Calculated properties

| Formula | Space group | Case | Theory | Remark | Result |
|---|---|---|---|---|---|
| zinc-blende AlAs | F-43m | Ca_Al center | hybrid DFT (HSE06) | not checked against measurements | zero-phonon line for electron capture in charge state 0 1.65 eV; reorganization energy for electron capture by the q = 0 defect 0.39 eV; mean phonon energy Eph for capture of an electron by the 0 charge state 26 meV; lower bound on the HR factor for electron capture at charge 0 14.6; classical nonradiative multiphonon (NMP) barrier for electron capture in charge state 0 1.04 eV; vertical emission energy for radiative electron capture by the 0 state 1.27 eV |
| wurtzite ZnO | P63mc | N_i center | r²SCAN with HSE06 band edges | a lower state may be missing | ZPL position for hole capture by a center of charge 0 1.96 eV; reorganization energy for hole capture by the q = 0 defect 0.84 eV; mean phonon energy of the q → q + 1 hole-capture transition with q = 0 82 meV; lower bound to the Huang-Rhys S factor for hole capture at a centre in charge state 0 10.2; classical barrier height Eb for nonradiative h⁺ capture at q = 0 0.38 eV; spectral width of the emission at T = 300 K (h⁺ capture, initial q = 0) 0.64 eV |
| ZnInGaO4 | R3m | Mn_Ga center | r²SCAN with HSE06 band edges | this method missed its lab check on levels | zero-phonon line for electron capture in charge state +1 1.99 eV; reorganization energy for electron capture by the q = +1 defect 0.98 eV; mean phonon energy Eph for capture of an electron by the +1 charge state 75 meV; lower bound on the HR factor for electron capture at charge +1 13.1; classical nonradiative multiphonon (NMP) barrier for electron capture in charge state +1 0.26 eV; emission linewidth at 300 K for electron capture by the +1 charge state 0.67 eV |
| anatase (TiO2) | - | Pt_Ti center | hybrid DFT (HSE06) | a charge may not be stable | zero-phonon line for electron capture in charge state +1 2.55 eV; reorganization energy for electron capture by the q = +1 defect 0.66 eV; mean phonon energy Eph for capture of an electron by the +1 charge state 86 meV; lower bound on the HR factor for electron capture at charge +1 7.7; classical nonradiative multiphonon (NMP) barrier for electron capture in charge state +1 1.36 eV; vertical emission energy for radiative electron capture by the +1 state 1.89 eV |
| zinc-blende GaP | F-43m | W_Ga center | r²SCAN with HSE06 band edges | - | zero-phonon line for electron capture in charge state +1 1.23 eV; reorganization energy for electron capture by the q = +1 defect 0.15 eV; mean phonon energy Eph for capture of an electron by the +1 charge state 32 meV; lower bound on the HR factor for electron capture at charge +1 4.6; classical nonradiative multiphonon (NMP) barrier for electron capture in charge state +1 1.96 eV; emission linewidth at 300 K for electron capture by the +1 charge state 0.22 eV |
| monoclinic HfO2 | P21/c | N on O's site, on the 4e site with 3 Hf + 1 O neighbours at a mean 2.19 Å | r²SCAN with HSE06 band edges | this method missed its lab check on levels | zero-phonon line for electron capture in charge state 0 3.56 eV; reorganization energy for electron capture by the q = 0 defect 1.03 eV; mean phonon energy Eph for capture of an electron by the 0 charge state 51 meV; lower bound on the HR factor for electron capture at charge 0 20.2; classical nonradiative multiphonon (NMP) barrier for electron capture in charge state 0 1.57 eV; emission linewidth at 300 K for electron capture by the 0 charge state 0.62 eV |
| Si2ON2 | Cmc21 | Er on Si's site | r²SCAN with HSE06 band edges + a polaron self-interaction correction | this method missed its lab check on levels | zero-phonon line for electron capture in charge state 0 5.09 eV; reorganization energy for electron capture by the q = 0 defect 1.30 eV; mean phonon energy Eph for capture of an electron by the 0 charge state 75 meV; classical nonradiative multiphonon (NMP) barrier for electron capture in charge state 0 2.77 eV; emission linewidth at 300 K for electron capture by the 0 charge state 0.78 eV |
| zinc-blende ZnSe | - | Ge_Se center | DD-RSH-CAM | - | ZPL position for hole capture by a center of charge -1 1.82 eV; reorganization energy for hole capture by the q = -1 defect 0.44 eV; mean phonon energy of the q → q + 1 hole-capture transition with q = -1 21 meV; lower bound to the Huang-Rhys S factor for hole capture at a centre in charge state -1 21.5; classical barrier height Eb for nonradiative h⁺ capture at q = -1 1.07 eV; vertical emission energy for radiative hole capture by the -1 state 1.38 eV |
| cubic Dy2O3 | - | F_O center | hybrid DFT (HSE06) | this method missed its lab check on levels | ZPL position for hole capture by a center of charge 0 5.00 eV; reorganization energy for hole capture by the q = 0 defect 1.17 eV; mean phonon energy of the q → q + 1 hole-capture transition with q = 0 47 meV; lower bound to the Huang-Rhys S factor for hole capture at a centre in charge state 0 25.0; classical barrier height Eb for nonradiative h⁺ capture at q = 0 3.13 eV; vertical emission energy for radiative hole capture by the 0 state 3.83 eV |
| ferroelectric orthorhombic ZrO2 | - | Ru_Zr center | r²SCAN with HSE06 band edges | - | ZPL position for hole capture by a center of charge -1 2.86 eV; reorganization energy for hole capture by the q = -1 defect 0.83 eV; mean phonon energy of the q → q + 1 hole-capture transition with q = -1 64 meV; lower bound to the Huang-Rhys S factor for hole capture at a centre in charge state -1 12.9; classical barrier height Eb for nonradiative h⁺ capture at q = -1 1.25 eV; spectral width of the emission at T = 300 K (h⁺ capture, initial q = -1) 0.59 eV |
| alpha-Si3N4 | - | C_i center | hybrid DFT (HSE06) | a lower state may be missing; a charge may not be stable; this method missed its lab check on levels | ZPL position for hole capture by a center of charge -1 3.10 eV; reorganization energy for hole capture by the q = -1 defect 1.34 eV; vertical emission energy for radiative hole capture by the -1 state 1.76 eV; spectral width of the emission at T = 300 K (h⁺ capture, initial q = -1) 0.89 eV |
| h-BN | P63/mmc | La_B center | DD-RSH-CAM | the carriers may be the host's own | zero-phonon line for electron capture in charge state +1 5.25 eV; reorganization energy for electron capture by the q = +1 defect 0.90 eV; mean phonon energy Eph for capture of an electron by the +1 charge state 118 meV; lower bound on the HR factor for electron capture at charge +1 7.6; classical nonradiative multiphonon (NMP) barrier for electron capture in charge state +1 5.29 eV; vertical emission energy for radiative electron capture by the +1 state 4.36 eV |
| 2H-MoS2 | P63/mmc | Si_S center | hybrid DFT (HSE06) | not converged with the cell's size | zero-phonon line for electron capture in charge state 0 1.01 eV; reorganization energy for electron capture by the q = 0 defect 0.10 eV; mean phonon energy Eph for capture of an electron by the 0 charge state 42 meV; lower bound on the HR factor for electron capture at charge 0 2.5; classical nonradiative multiphonon (NMP) barrier for electron capture in charge state 0 2.03 eV; vertical emission energy for radiative electron capture by the 0 state 0.91 eV |
| ordered Sc0.125Al0.875N | Cm | Ag_Sc center, ordered phase of the alloy | r²SCAN with HSE06 band edges + a polaron self-interaction correction | - | zero-phonon line for electron capture in charge state -1 2.35 eV; reorganization energy for electron capture by the q = -1 defect 0.55 eV; mean phonon energy Eph for capture of an electron by the -1 charge state 83 meV; lower bound on the HR factor for electron capture at charge -1 6.5; classical nonradiative multiphonon (NMP) barrier for electron capture in charge state -1 1.50 eV; emission linewidth at 300 K for electron capture by the -1 charge state 0.52 eV |
| MgO | Fm-3m | N_O center | hybrid DFT (HSE06) | not checked against measurements | zero-phonon line for electron capture in charge state 0 4.10 eV; reorganization energy for electron capture by the q = 0 defect 1.29 eV; mean phonon energy Eph for capture of an electron by the 0 charge state 71 meV; lower bound on the HR factor for electron capture at charge 0 18.2; classical nonradiative multiphonon (NMP) barrier for electron capture in charge state 0 1.53 eV; vertical emission energy for radiative electron capture by the 0 state 2.81 eV |
| Pb2ZrTiO6 | R3m | vanadium (V, which isn't a vacancy) on Zr's site | r²SCAN with HSE06 band edges | this method missed its lab check on levels | ZPL position for hole capture by a center of charge 0 2.14 eV; reorganization energy for hole capture by the q = 0 defect 0.96 eV; mean phonon energy of the q → q + 1 hole-capture transition with q = 0 62 meV; classical barrier height Eb for nonradiative h⁺ capture at q = 0 0.36 eV; spectral width of the emission at T = 300 K (h⁺ capture, initial q = 0) 0.63 eV |
| zinc-blende Ge0.5Si0.5 | - | P_i center | r²SCAN with HSE06 band edges | a lower state may be missing; a charge may not be stable | zero-phonon line for electron capture in charge state +1 0.62 eV; reorganization energy for electron capture by the q = +1 defect 0.52 eV; mean phonon energy Eph for capture of an electron by the +1 charge state 18 meV; lower bound on the HR factor for electron capture at charge +1 29.7; classical nonradiative multiphonon (NMP) barrier for electron capture in charge state +1 0.00 eV |
| In3AlAs4 | P-43m | interstitial Ti, an ordered alloy | r²SCAN+rVV10 with HSE06 band edges | a lower state may be missing; a charge may not be stable | zero-phonon line for electron capture in charge state +3 0.54 eV; reorganization energy for electron capture by the q = +3 defect 0.12 eV; mean phonon energy Eph for capture of an electron by the +3 charge state 24 meV; lower bound on the HR factor for electron capture at charge +3 4.9; classical nonradiative multiphonon (NMP) barrier for electron capture in charge state +3 0.37 eV; emission linewidth at 300 K for electron capture by the +3 charge state 0.19 eV |
| InAl7N8 | Cm | Au on Al's site, an ordered alloy, on the 4b site with 4 N neighbours at a mean 1.90 Å | hybrid DFT (HSE06) | - | ZPL position for hole capture by a center of charge -2 2.68 eV; reorganization energy for hole capture by the q = -2 defect 0.57 eV; mean phonon energy of the q → q + 1 hole-capture transition with q = -2 60 meV; lower bound to the Huang-Rhys S factor for hole capture at a centre in charge state -2 9.4; classical barrier height Eb for nonradiative h⁺ capture at q = -2 1.96 eV; vertical emission energy for radiative hole capture by the -2 state 2.11 eV |
| 4H-SiC | P63mc | Pt_C center, 2a site, CN = 4 (Si), d_avg = 1.89 Å | r²SCAN with HSE06 band edges | - | ZPL position for hole capture by a center of charge +1 2.09 eV; reorganization energy for hole capture by the q = +1 defect 0.55 eV; mean phonon energy of the q → q + 1 hole-capture transition with q = +1 52 meV; classical barrier height Eb for nonradiative h⁺ capture at q = +1 1.07 eV; spectral width of the emission at T = 300 K (h⁺ capture, initial q = +1) 0.46 eV |
| zinc-blende AlP | F-43m | Sb_Al center | DD-RSH-CAM | - | ZPL position for hole capture by a center of charge +1 1.41 eV; reorganization energy for hole capture by the q = +1 defect 0.35 eV; mean phonon energy of the q → q + 1 hole-capture transition with q = +1 41 meV; lower bound to the Huang-Rhys S factor for hole capture at a centre in charge state +1 8.4; classical barrier height Eb for nonradiative h⁺ capture at q = +1 0.81 eV; vertical emission energy for radiative hole capture by the +1 state 1.06 eV |
| B-Nb2O5 | C2/c | P_i center | r²SCAN with HSE06 band edges | a lower state may be missing; an unsure finite-size correction | ZPL position for hole capture by a center of charge +4 3.13 eV; reorganization energy for hole capture by the q = +4 defect 0.97 eV; mean phonon energy of the q → q + 1 hole-capture transition with q = +4 78 meV; lower bound to the Huang-Rhys S factor for hole capture at a centre in charge state +4 12.4; classical barrier height Eb for nonradiative h⁺ capture at q = +4 1.21 eV; spectral width of the emission at T = 300 K (h⁺ capture, initial q = +4) 0.68 eV |
| ceria (CeO2) | - | Cl_i center | r²SCAN with HSE06 band edges | a lower state may be missing | zero-phonon line for electron capture in charge state 0 2.43 eV; reorganization energy for electron capture by the q = 0 defect 0.66 eV; mean phonon energy Eph for capture of an electron by the 0 charge state 50 meV; lower bound on the HR factor for electron capture at charge 0 13.1; classical nonradiative multiphonon (NMP) barrier for electron capture in charge state 0 1.18 eV; emission linewidth at 300 K for electron capture by the 0 charge state 0.50 eV |
| wurtzite CdSe | - | P_Se center | DD-RSH-CAM | a lower state may be missing; a charge may not be stable; this method missed its lab check on levels | zero-phonon line for electron capture in charge state 0 1.35 eV; reorganization energy for electron capture by the q = 0 defect 0.37 eV; mean phonon energy Eph for capture of an electron by the 0 charge state 21 meV; lower bound on the HR factor for electron capture at charge 0 17.4; classical nonradiative multiphonon (NMP) barrier for electron capture in charge state 0 0.64 eV; vertical emission energy for radiative electron capture by the 0 state 0.98 eV |